At the r²SCANh level, Cs2TeO4 (cesium tellurate) (Pnma) shows a high-frequency relative permittivity of 2.60, a min. optical phonon freq. (Γ point) of -14 cm^-1 and an ω_max(Γ) with LO–TO splitting of 846 cm^-1.
According to r2SCAN meta-GGA, In10SnS14 (Pm) has a high-frequency relative permittivity of 7.69, a minimum optical vibrational frequency of 15 cm^-1, an ω_max(Γ) with LO–TO splitting of 333 cm^-1, a maximum refractive index n over all polarization directions of 2.79 and an average Born effective charge of In of 3.26 e.
At the r2SCAN meta-GGA level, Ag2MgSnS4 (P-42m) shows a high-frequency relative permittivity of 6.00.
According to r²SCANh, trigonal magnesium arsenide has a high-frequency relative permittivity of 8.51, a min. optical phonon freq. (Γ point) of 114 cm^-1 and an ω_max(Γ) with LO–TO splitting of 331 cm^-1.